## tetragonal Zn2AuZr3 in #123
r²SCAN results
resistivity–mean free path product along the worst axis: 22.6 ×10⁻¹⁶ Ω m²